DFT results

With DFT (r2SCAN), we obtain for the (101̄4) facet of ThNbC₂ [R3̄m] an E_vac − EF of 2.68 eV.
With DFT (r2SCAN), we obtain for the (011) facet of Sr₈Cu₃In₄N₅ [Immm] an E_vac − EF of 2.94 eV.
With DFT (r2SCAN), we obtain for the (101) facet of LiPb₃ [I4/mmm] an E_vac − EF of 3.57 eV.
With DFT (r2SCAN), we obtain for the (121) surface of Mg8PdPt2 [Immm] an E_vac − EF of 3.55 eV.
With DFT (r2SCAN), we obtain for the (100) facet of Hf₅N₂ [C2/c] an E_vac − EF of 3.11 eV.
Calculations on the (120) facet of Ta₄Ga₂C [Pbam] with DFT (r2SCAN) yield an E_vac − EF of 4.37 eV.
Calculations on the (210) facet of PaHfTc₂ [Fm3̄m] with r2SCAN+rVV10 yield an E_vac − EF of 3.61 eV.
Calculations on the (0001) surface of Nb5Sn [P-3m1] with DFT (r2SCAN) yield an E_vac − EF of 4.48 eV.
With r2SCAN+rVV10, we obtain for the (123) facet of Ni₈GaAs₂ [Immm] (spin polarisation off) an E_vac − EF of 4.91 eV.
Calculations on the (10-10) surface of AlTi2V2N3 [P63/mmc] with DFT (r2SCAN) yield an E_vac − EF of 3.47 eV.
With DFT (r2SCAN), we obtain for the (0001) facet of Y₄Rh₉Si₅ [R3̄m] an E_vac − EF of 2.95 eV.
With DFT (r2SCAN), we obtain for the (201) facet of TlAgTe₂ [P4/nmm] an E_vac − EF of 4.99 eV.